Calculated properties

r2SCAN+U predicts that MgIn2VF6 in Fm-3m has an elastic modulus c11 of 138 GPa, an elastic modulus c12 of 49.7 GPa and an elastic modulus c44 of 23.6 GPa. r2SCAN+rVV10 gives BaSr₂Al₂Sb₄ in C2/m, no. 12 an elastic modulus c46 of -4.0 GPa. DFT-r2SCAN gives CaInAlF6 in P312 an elastic modulus c11 of 71.6 GPa, an elastic modulus c12 of 56.4 GPa, an elastic modulus c13 of 22.5 GPa, an elastic modulus c33 of 30.1 GPa, an elastic modulus c44 of 9.2 GPa and an elastic modulus c15 of 3.2 GPa. r2SCAN+rVV10 gives C12H12AgN3O5 in P-1 an elastic modulus c45 of -5.5 GPa, an elastic modulus c46 of 0.7 GPa and an elastic modulus c56 of -3.6 GPa.